crystal	system	functional	remark	lower limit of the base-10 logarithm of the rate of uptake on oxidised W relative to that on SiO$_{2}$ at 150 °C	lower limit of the base-10 logarithm of the rate of uptake on oxidised W relative to that on SiO$_{2}$ at 250 °C	lower limit of the base-10 logarithm of the rate of uptake on oxidised W relative to that on SiO$_{2}$ at 350 °C	upper limit of log10 of the uptake rate on oxidised W over that on SiO$_{2}$ at 150 °C	upper limit of log10 of the uptake rate on oxidised W over that on SiO$_{2}$ at 250 °C	upper limit of log10 of the uptake rate on oxidised W over that on SiO$_{2}$ at 350 °C
W native oxide (a-WO$_{3}$ model, OH coverage 4.1 nm⁻²) versus a-SiO$_{2}$ (OH coverage 4.1 nm⁻²)	initial uptake of tricarbonyl(trimethylenemethane)ruthenium after the inhibitor butylphosphonic acid (100 Pa; a full layer wherever it stays), partial pressure of the precursor: 10 Pa	transition-state theory on r²SCAN+rVV10 (no better than guessing on published processes)	this method missed its lab check on sticking probabilities; first steps on ideal surfaces, not a film's selectivity; one patch of a glass that a learned potential made; the limits are for a further step that takes 1 s or no time; the reference surface relaxed to a lower form; the slab has a lower form; this approach missed its lab check on selectivity; uptake on SiO2 may be too high; uptake on oxidised W is rough	12.7	7.9	4.7	14.9	12.2	10.3